adsorbate-free Cu (111) facet, C atom (bonded to 2 H, O and C; one of 4 alike) of intact adsorbed Si(OEt)4, surface concentration Γ = 0.67 nm⁻² by PBEsol ΔSCF on r2SCAN+rVV10 geometries (remark: its lab check passed, but had no case like this) → core-level C 1s binding energy (from the Fermi level, calibrated to one measured line) 286.55 eV
bare θ-TaN(0001), ending in Ta, C atom (in CH3; bonded to 3 H, and to 3 Ta of the surface) of reacted SiMe3Cl (split into C2H6Si (on Ta), CH3 (on Ta) and Cl (on Ta)), surface concentration Γ = 1.12 nm⁻² by RPBE ΔSCF on r2SCAN+rVV10 geometries (remark: its lab check passed, but had no case like this; the surface is metastable, as it has a lower form; other products may be lower) → core-level C 1s binding energy (from the Fermi level, calibrated to one measured line) 284.40 eV
hydroxylated β-Ga2O3(010), with 5.8 terminal OH and 5.8 bridging OH per nm², C atom (bonded to H and 2 O) of intact adsorbed HCOOH, coverage 0.73 per nm² by HSE06 ΔSCF on r2SCAN+rVV10 geometries (remark: its lab check passed, but had no case like this; partly dissociated, with a bond stretched by over 18%; at best metastable, as a reacted form is lower; less sure, as electrons probably drifted into a level that the hole pulls down) → core-level C 1s binding energy (from the vacuum level of the adsorbate-free surface, calibrated to one measured line) 294.68 eV
hydroxylated anatase TiO2(001) at a terminal OH coverage of 4.7 nm⁻², C atom (in C8H26N4Zr; bonded to 3 H and N; one of 8 alike) of reacted Zr(NMe2)4 (turned into C8H26N4Zr (with H2 from the slab, on O)), surface concentration Γ = 0.78 nm⁻² by HSE06 ΔSCF on r2SCAN+rVV10 geometries (remark: its lab check passed, but had no case like this; the real surface's full reconstruction is left out; other products may be lower) → core-level C 1s binding energy (from the vacuum level of the adsorbate-free surface, calibrated to one measured line) 291.25 eV
hydroxylated monoclinic HfO2(-111), with 2.3 terminal OH and 2.3 bridging OH per nm², C atom (bonded to 3 H and N) of intact adsorbed HNEtMe, coverage 0.76 per nm² by PBEsol ΔSCF on r2SCAN+rVV10 geometries (remark: its lab check passed, but had no case like this) → core-level C 1s binding energy (from the vacuum level of the adsorbate-free surface, calibrated to one measured line) 290.52 eV
SiO2(101) (α-cristobalite, single SiOH: 4.9 nm⁻²), C atom (in C5O5W; bonded to O and W; C-O 1.15 Å, C-W 1.96 Å) of the adsorbed product of the step W(CO)6 → W(CO)5* + CO, surface concentration Γ = 0.61 nm⁻² by PBEsol ΔSCF on r2SCAN+rVV10 geometries (remark: its lab check passed, but had no case like this; the product may have lower forms) → core-level C 1s binding energy (from the vacuum level of the adsorbate-free surface, calibrated to one measured line) 291.77 eV
Ru(0001)-(2×2) with 0.25 ML of O in hcp sites, C atom (bonded to 3 H and C; C-C 1.52 Å) of intact adsorbed ZnEt2, surface concentration Γ = 0.57 nm⁻² by PBEsol ΔSCF on r2SCAN+rVV10 geometries (remark: its lab check passed, but had no case like this; at best metastable, as a reacted form is lower) → core-level C 1s binding energy (from the Fermi level, calibrated to one measured line) 283.85 eV
surface-hydroxylated (0001) α-Al2O3 (areal density of bridging OH = 15.3 nm⁻²), C atom (in a molecule with no bond to the surface; bonded to 2 H and 2 C; one of 2 alike) of intact adsorbed BuNH2, surface concentration Γ = 0.73 nm⁻² by r2SCAN ΔSCF on r2SCAN+rVV10 geometries → core-level C 1s binding energy (from the vacuum level of the adsorbate-free surface, calibrated to one measured line) 289.55 eV
pristine MgO (100) facet, C atom (bonded to 3 H and C; one of 6 alike) of intact adsorbed SiH2(NHtBu)2, surface concentration Γ = 0.71 nm⁻² by r2SCAN ΔSCF on r2SCAN+rVV10 geometries (remark: its lab check passed, but had no case like this) → core-level C 1s binding energy (from the vacuum level of the adsorbate-free surface, calibrated to one measured line) 289.30 eV
hydroxylated wurtzite ZnO(0001), with 5.6 bridging OH per nm², C atom (bonded to 3 H and C; C-C 1.53 Å) of intact adsorbed acetylacetone (enol), coverage 0.92 per nm² by r2SCAN ΔSCF on r2SCAN+rVV10 geometries (remark: the slab has an unscreened polarization field; the slab's own field lowers the top's lines by roughly 0.2 eV against the substrate's; at best metastable, as a reacted form is lower; a bond of the surface opens) → core-level C 1s binding energy (from the vacuum level of the adsorbate-free surface, calibrated to one measured line) 288.08 eV
bare RuAl(110), C atom (bonded to H and 2 C, and to Ru of the surface; one of 3 alike) of intact adsorbed Pt(MeCp)Me3, coverage 1.00 per nm² by PBEsol ΔSCF on r2SCAN+rVV10 geometries (remark: its lab check passed, but had no case like this; partly dissociated, with a bond stretched by over 18%; at best metastable, as a reacted form is lower) → core-level C 1s binding energy (from the Fermi level, calibrated to one measured line) 283.98 eV
bare Pt(111), C atom (in CO; bonded to O, and to 2 Pt of the surface) of the adsorbed product of the step CoCp(CO)2 → Co(C5H5)(CO)* + CO*, coverage 0.94 per nm² by RPBE ΔSCF on r2SCAN+rVV10 geometries (remark: its lab check passed, but had no case like this; not fully relaxed in its magnetic state; the product may have lower forms) → core-level C 1s binding energy (from the Fermi level, calibrated to one measured line) 285.96 eV
clean NiSi(010) (Pnma setting, b the shortest axis), C atom (bonded to H and 2 C, and to Si of the surface) of intact adsorbed pyrrole, surface concentration Γ = 0.89 nm⁻² by RPBE ΔSCF on r2SCAN+rVV10 geometries (remark: its lab check passed, but had no case like this; the thin slab distorts; the surface is metastable, as it has a lower form) → core-level C 1s binding energy (from the Fermi level, calibrated to one measured line) 284.54 eV
pristine TiN (100) facet, C atom (bonded to 3 H and B, and to Ti of the surface; one of 2 alike) of intact adsorbed BMe3, surface concentration Γ = 0.86 nm⁻² by PBEsol ΔSCF on r2SCAN+rVV10 geometries (remark: its lab check passed, but had no case like this; the hole is probably overscreened in this small cell) → core-level C 1s binding energy (from the Fermi level, calibrated to one measured line) 284.57 eV
adsorbate-free Al (111) facet, C atom (in C8H13Pt; bonded to 3 H and C) of the adsorbed product of the step Pt(MeCp)Me3 → Pt(MeCp)Me2* + Me*, surface concentration Γ = 0.91 nm⁻² by r2SCAN ΔSCF on r2SCAN+rVV10 geometries (remark: its lab check passed, but had no case like this; the product may have lower forms; the hole is probably overscreened in this small cell; a charge-transfer final state, so the main line may lie higher) → core-level C 1s binding energy (from the Fermi level, calibrated to one measured line) 285.60 eV
adsorbate-free Co (0001) facet, C atom (bonded to O and W, and to 2 Co of the surface; one of 3 alike) of intact adsorbed W(CO)6, surface concentration Γ = 1.19 nm⁻² by PBEsol ΔSCF on r2SCAN+rVV10 geometries (remark: its lab check passed, but had no case like this; at best metastable, as a reacted form is lower) → core-level C 1s binding energy (from the Fermi level, calibrated to one measured line) 285.74 eV
(0001) surface of AlN with three fluorine atoms for every four outermost aluminum atoms, C atom (in C2H5; bonded to 2 H and C, and to Al of the surface) of reacted ZnEt2 (split into C2H5Zn (on F) and C2H5 (on Al)), surface concentration Γ = 1.00 nm⁻² by HSE06 ΔSCF on r2SCAN+rVV10 geometries (remark: its lab check passed, but had no case like this; the slab has an unscreened polarization field; the slab's own field lowers the top's lines by roughly 0.55 eV against the substrate's; other products may be lower) → core-level C 1s binding energy (from the vacuum level of the adsorbate-free surface, calibrated to one measured line) 289.00 eV
Mo(110), with half a layer of O in threefold hollows (2×1), C atom (in C4H10O3P; bonded to 2 H, C and P) of reacted BuPO3H2 (split into C4H10O3P (on Mo) and H (on O)), coverage 0.55 per nm² by r2SCAN ΔSCF on r2SCAN+rVV10 geometries (remark: its lab check passed, but had no case like this; other products may be lower) → core-level C 1s binding energy (from the Fermi level, calibrated to one measured line) 285.26 eV
(111) surface of iridium with 25% of its fcc hollows occupied by oxygen in a 2×2 superstructure, C atom (in C2H7NSi; bonded to 3 H and N; one of 2 alike) of reacted SiH3(NMe2) (split into C2H7NSi (on Ir and O), H (on Ir) and OH (with O from the slab, with no bond to the surface)), surface concentration Γ = 0.98 nm⁻² by PBEsol ΔSCF on r2SCAN+rVV10 geometries (remark: its lab check passed, but had no case like this; other products may be lower) → core-level C 1s binding energy (from the Fermi level, calibrated to one measured line) 284.85 eV
amorphous Ta2O5 bearing 4.7 OH groups per square nanometer, C atom (in C7H12HfNO; bonded to H, 2 C and Hf; one of 5 alike) of the adsorbed product of the step O-Hf(C5H5)(NMe2)2* + H2O → O-Hf(C5H5)(NMe2)(OH)* + HNMe2 (earlier: HfCp(NMe2)3 binds at O-H and loses NMe2 as HNMe2), surface concentration Γ = 0.79 nm⁻² by HSE06 ΔSCF on r2SCAN+rVV10 geometries (remark: its lab check passed, but had no case like this; one small patch, and a learned potential made the glass; the surface is metastable, as it has a lower form; the product may have lower forms) → core-level C 1s binding energy (from the vacuum level of the adsorbate-free surface, calibrated to one measured line) 289.57 eV
hydroxylated (0001) surface of hexagonal La2O3 with 10.0 OH groups per nm², C atom (in C6H17N2OZr; bonded to 3 H and C; one of 2 alike) of the adsorbed product of the step O-Zr(NEtMe)3* + H2O → O-Zr(NEtMe)2(OH)* + HNEtMe (earlier: Zr(NEtMe)4 binds at O-H and loses NEtMe as HNEtMe), surface concentration Γ = 0.83 nm⁻² by HSE06 ΔSCF on r2SCAN+rVV10 geometries (remark: its lab check passed, but had no case like this; one of several forms of this termination; the surface is metastable, as it has a lower form; the product may have lower forms; a little less sure, as it converged slowly) → core-level C 1s binding energy (from the vacuum level of the adsorbate-free surface, calibrated to one measured line) 288.97 eV
hydroxylated monoclinic ZrO2(-111), with 4.5 bridging OH per nm², C atom (bonded to 3 H and C) of intact adsorbed MeCHO, coverage 0.75 per nm² by PBEsol ΔSCF on r2SCAN+rVV10 geometries (remark: its lab check passed, but had no case like this; a bond of the surface opens) → core-level C 1s binding energy (from the vacuum level of the adsorbate-free surface, calibrated to one measured line) 289.90 eV
hydroxylated (111) surface of bixbyite-type In2O3 with a bridging OH coverage of 3.4 nm⁻², C atom (in C8H24N4Ta; bonded to 3 H and N; one of 8 alike) of the adsorbed product of the step O-H* + Ta(NMe2)5 → O-Ta(NMe2)4* + HNMe2, surface concentration Γ = 0.56 nm⁻² by HSE06 ΔSCF on r2SCAN+rVV10 geometries (remark: its lab check passed, but had no case like this; the product may have lower forms) → core-level C 1s binding energy (from the vacuum level of the adsorbate-free surface, calibrated to one measured line) 290.18 eV
(OH + H)/Si(100)-(2×1) (one pair per dimer, all OH on one side of the row), C atom (in a molecule with no bond to the surface; bonded to H and 2 N) of intact adsorbed imidazole, surface concentration Γ = 0.85 nm⁻² by r2SCAN ΔSCF on r2SCAN+rVV10 geometries (remark: the surface is metastable, as it has a lower form) → core-level C 1s binding energy (from the vacuum level of the adsorbate-free surface, calibrated to one measured line) 291.49 eV